At the MACE-MPA-0 (machine-learned potential) level, VNbCN [P4/nmm] (remark: doubtful: it relaxed to a cell whose proportions differ from the given one's by over 8%) shows a bulk modulus of 242 GPa.